First-principles data

| compound | symmetry | case | theory | DOS within ~0.2 eV of EF [states/eV per atom] |
|---|---|---|---|---|
| TaRh2 | Cmcm | (001) surface, 3.9 Å film | r²SCAN | 0.936 |